First-principles data

1. magnesium cyanamide (01-12) on top of trigonal silica(10-10): r2SCAN+rVV10 shortest nearest-neighbour distance across the interface 1.77 Å
2. alpha-GaO2H: r2SCAN+rVV10 rigidity modulus 85 GPa, E-modulus 214 GPa
3. film of silver phosphate (100) on silicon(100): r2SCAN+rVV10 with HSE06 band edges valence-band edge of Ag3PO4 above that of Si -1.25 eV, conduction-band edge of Ag3PO4 above that of Si -0.596 eV
4. rhenium(0001)–magnesium tungstate (010) (wolframite structure) interface: r2SCAN+rVV10 metal–substrate distance 2.17 Å